Calculated properties

r2SCAN+rVV10 predicts that VNbHf2N4(010) surface (#8) (7.8 Å thick) has a D(E) averaged from about 0.2 eV below to about 0.2 eV above EF of 0.404 states/eV per atom.
r2SCAN gives scandium monoantimonide(11-20) surface (#194) (10.2 Å thick) (remark: doubtful) a D(E) averaged from about 0.2 eV below to about 0.2 eV above EF of 0.238 states/eV per atom.